Calculated properties

[r²SCAN] TiPb₁₅O₁₇ [Pmm2]: bulk modulus = 31 GPa
[r²SCAN] Ga₆La₂Sr [P6/mmm]: bulk modulus = 64 GPa
[r²SCAN] B₈O [Cm]: bulk modulus = 216 GPa
[r²SCAN] ZnTi₂N [Cmcm]: bulk modulus = 164 GPa